Computed values

Calculations on an ordered alloy with Zr substituting for 1 of 8 Ti atoms in TiN (titanium nitride) (space group Fm3̄m) (neutral Ti7ZrN8 cell of symmetry Fm-3m, in tension along [100], other stresses relaxed) with r²SCAN yield a length of the most stretched Ti–N bond at 12.5% tensile strain of 2.401 Å, a length of the most stretched Ti–N bond at 15% tensile strain of 2.469 Å, a length of the most stretched Ti–N bond at 17.5% tensile strain of 2.536 Å and a length of the most stretched Ti–N bond at 20% tensile strain of 2.607 Å.